DFT results

BaSr₂Mn₂Si₄O₁₄ (C2) was studied in DFT (PBEsol), where its ΔH_f equals -2.8 eV atom⁻¹.

Within PET-OMAD-S (machine-learned potential), a sheet of BiGaSnTe (R3m) (1 layer) (remark: doubtful: it includes the strain energy of another functional's geometry) is found to have a ΔH_f of -0.1 eV atom⁻¹.

Within MACE-MPA-0 (machine-learned potential), Ru₂GeSn (P4/mmm) is found to have a ΔH_f of -0.1 eV atom⁻¹.

LaYAgAl (P4mm) was studied in hybrid DFT (HSE06) (remark: doubtful: it includes the strain energy of another functional's geometry), where its ΔH_f equals -0.4 eV atom⁻¹.

CrGeO₄ (I4₁md) was studied in DFT (r2SCAN), where its ΔH_f equals -2.0 eV atom⁻¹.

Within SCAN, platinum(II) sulfide (P4₂/m) (remark: doubtful: it includes the strain energy of another functional's geometry) is found to have a ΔH_f of -0.5 eV atom⁻¹. When PtS (cooperite, P42/mmc) is measured, the formation enthalpy is -81.6 kJ/mol.

Within DFT (PBEsol), MgRhNiIn (F-43m) is found to have a ΔH_f of -0.3 eV atom⁻¹.

BaSrIn₄O₈ (Pm) was studied in hybrid DFT (HSE06), where its ΔH_f equals -2.0 eV atom⁻¹.

Within r2SCAN+SOC, a two-dimensional (2D) nanosheet of ZrSe₂I₂ (C2/m) (1 layer) (remark: doubtful: it includes the strain energy of another functional's geometry) is found to have a ΔH_f of -1.1 eV atom⁻¹.

Within PET-MAD-S 1.6 (machine-learned potential), NaLiRa₂Ag₂As₄ (C222) is found to have a ΔH_f of -0.7 eV atom⁻¹.

LiLuSTe (P3m1) was studied in DFT-LDA (remark: doubtful: it includes the strain energy of another functional's geometry), where its ΔH_f equals -1.5 eV atom⁻¹.

LaScAs₂Te₂ (Pmn2₁) was studied in DFT (r2SCAN), where its ΔH_f equals -1.3 eV atom⁻¹.

Sb2Te2Se3 (C2/m) was studied in HSE06+D3(BJ), where its ΔH_f equals 0.0 eV atom⁻¹.

Within BLYP, Na₂PdNiO₄ (P2/m) (remark: doubtful: it includes the strain energy of another functional's geometry) is found to have a ΔH_f of -1.1 eV atom⁻¹.

SrCaCo₄B₄ (F222) was studied in AM05 (remark: doubtful: it includes the strain energy of another functional's geometry), where its ΔH_f equals -0.3 eV atom⁻¹.

Zr₅Ti₃N₈ (P4/mmm) was studied in SevenNet-0 (machine-learned potential), where its ΔH_f equals -1.7 eV atom⁻¹.

Cs₂Sb (Pnma) was studied in DFT (PBEsol), where its ΔH_f equals -0.5 eV atom⁻¹.

Within r2SCAN+SOC, ScTiIr (Pnma) (remark: doubtful: it includes the strain energy of another functional's geometry) is found to have a ΔH_f of -0.9 eV atom⁻¹.

Ba₂PdSe (R-3m) was studied in DFT-LDA (remark: doubtful: it includes the strain energy of another functional's geometry), where its ΔH_f equals -1.1 eV atom⁻¹.

Within hybrid DFT (HSE06), Ba3SrCa4Bi4S2 (Amm2) is found to have a ΔH_f of -1.5 eV atom⁻¹.

Within hybrid DFT (HSE06), a two-dimensional (2D) nanosheet of Sb₂CrS₆ (C2/m) (1 layer) (remark: doubtful: it includes the strain energy of another functional's geometry) is found to have a ΔH_f of -0.4 eV atom⁻¹.

InCu₇O₄ (C2/m) was studied in DFT (r2SCAN) (remark: doubtful), where its ΔH_f equals -0.5 eV atom⁻¹.

Within DFT (PBEsol), La5Ag4Cu (P4/mmm) is found to have a ΔH_f of -0.2 eV atom⁻¹.

Within MACE-MPA-0 (machine-learned potential), Na2Te2AsPO10 (P1) is found to have a ΔH_f of -1.7 eV atom⁻¹.